Computed values

When NbRu6Al5 (space group C2/m, no. 12) is calculated with HSE06, the density of states within about 0.4 eV of the Fermi energy is 0.466 states/eV per atom. We ran AM05 on ZrPdIn5 (space group P4/mmm, no. 123) and found that its density of states within about 0.4 eV of the Fermi energy is 0.478 states/eV per atom. We ran LDA on a neutral La vacancy (next to 4 Al and 4 Mg) in MgLa3Al2 (space group P-3m1) (48-atom cell) and found that its density of states within about 0.4 eV of the Fermi energy is 0.809 states/eV per atom. We ran PBEsol on the (001) surface of MoPt2 (space group Immm, no. 71) (thickness t = 16.5 Å) and found that its surface energy is 2.67 J m-2. We ran DD-RSH-CAM on YWN3 (space group Pm) and found that its calculated max. energy gap near EF is 2.191 eV and its calculated HOMO-LUMO gap is 2.191 eV. When the (110) surface of Pt4NiAg (space group P4/mmm) (3.9 Å film) is calculated with EAM (force field), the surface energy is 2.26 J m-2. We ran PBEsol on a neutral zirconium vacancy defect in Zr2Ta3Ir (space group P6_3/mmc, no. 194) (36-atom simulation cell) (remark: doubtful: the average over energy may be far from the value at the Fermi level itself, and can even change the other way) and found that its density of states within about 0.4 eV of the Fermi energy is 0.888 states/eV per atom. We ran PET-MAD-S 1.6 (machine-learned potential) on Hf2Ti4BiSb (space group P-1, no. 2) and found that its speed of sound (shear waves, polycrystal) is 2.058 km/s and its Debye temperature (elastic) is 253.2 K. We ran PBEsol on NaCdPS4 (space group I-4, no. 82) (remark: without LO-TO splitting) and found that its highest phonon wavenumber at q = 0 (without LO–TO splitting) is 539 cm⁻¹. When the (11-20) surface of Hf2AsP (space group P6_3/mmc, no. 194) (thickness t = 7.4 Å) is calculated with PET-MAD-S 1.6 (machine-learned potential), the surface energy is 1.83 J m-2. When Au4InSb (space group F-43m, no. 216) is calculated with r2SCAN, the atomic volume is 20.6 Å^3/atom. When the (10-10) surface of Sn2GeSi (space group P-3m1, no. 164) (3.7 Å layer with hydrogen surface passivation) is calculated with r2SCAN, the surface energy γ relative to the bulk crystal and gas-phase H2 is 0.213 J m-2. When the (111) surface of TbB6 (terbium hexaboride) (space group Pm-3m, no. 221) (thickness t = 7.1 Å) is calculated with PBEsol+SOC, the surface energy is 1.80 J m-2. When the (11-20) surface of Ti (titanium) (space group R-3m, no. 166) (thickness t = 7.2 Å) is calculated with MS1, the density of states within about 0.2 eV of the Fermi energy is 1.161 states/eV per atom. When the (100) surface of Mo3CrC4 (space group Imm2, no. 44) (thickness t = 7.1 Å) is calculated with r2SCAN, the surface energy is 3.41 J m-2. When ZrTa2NbN4 (space group P4mm, no. 99) is calculated with r2SCAN, the density of states within about 0.2 eV of the Fermi energy is 0.403 states/eV per atom. We ran PBEsol+SOC on a lanthanum-on-uranium substitution in UNCl (uranium nitride chloride) (space group P4/nmm, no. 129) (1/8 substitution) (remark: doubtful) and found that its density of states within about 0.4 eV of the Fermi energy is 1.360 states/eV per atom, its net magnetic moment of the simulation cell (spin only) is 9.1 Bohr magnetons, its largest local magnetic moment (spin contribution) is 1.333 Bohr magnetons and its largest orbital moment magnitude on any atom is 1.649 Bohr magnetons. When an iodine-on-tellurium substitution (next to 3 Ga) in a sheet of In2Ga4Te3S3 (1/9 substitution) is calculated with r2SCAN, the length of lattice vector a is 4.004 Å, the b lattice parameter is 22.82 Å, the geometric thickness (center to center of the outermost atoms) is 5.585 Å, the average distance from the dopant site to its 3 nearest neighbors is 2.872 Å and the relative variation of the area per atom is 1.790 %. When the (001) surface of BaY3Ru (space group Pmma, no. 51) (thickness t = 6.6 Å) is calculated with r2SCAN+SOC, the density of states within about 0.2 eV of the Fermi energy is 1.313 states/eV per atom. We ran HSEsol+SOC on Bi2Sb4STe8 (space group Cm, no. 8) (remark: doubtful: the gap is so narrow that the bands may be crossed or inverted) and found that its calculated minimum direct band gap is 0.174 eV. We ran HSE06 on the (001) surface of Sc2Ta3C4 (space group C2/m) (6.9 Å film) (remark: doubtful: it includes the strain energy of another functional's geometry) and found that its surface energy is 1.83 J m-2. When a neutral copper vacancy defect in Pd5Au2Cu (space group Pbam, no. 55) (32-atom simulation cell) is calculated with HSE12s, the density of states within about 0.4 eV of the Fermi energy is 0.546 states/eV per atom. When Ag substituting for Cu (site 1 of 3) in PdCu5 (space group Cmmm) (1 in 30) is calculated with HSE06, the density of states within about 0.4 eV of the Fermi energy is 0.225 states/eV per atom. We ran r2SCAN on Bi substituting for Ni (site 1 of 2) in BaNi4O8 (space group R-3m) (25% Bi) and found that its density of states within about 0.4 eV of the Fermi energy is 0.062 states/eV per atom, its spin polarization near EF is 99.55 %, its net magnetic moment of the simulation cell (spin only) is 3 Bohr magnetons and its largest local magnetic moment (spin contribution) is 0.874 Bohr magnetons.